Simulation summary

a dielectric-dependent hybrid with spin–orbit coupling run on PbZrxTi1−xO3 (x = 0.5)/KTaO3 heterostructure on a (001) KTaO3 substrate (remark: this method failed a lab check: barrier for electrons) finished: band offset CBM(KTaO3) − CBM(PbZr0.5Ti0.5O3) = -0.414 eV
r2SCAN+rVV10 run on Fm-3m ZrN(100) on Cc Cu2SiSe3(010) (remark: this method failed a lab check: work of separation) finished: ideal work of separation = 1.56 J/m²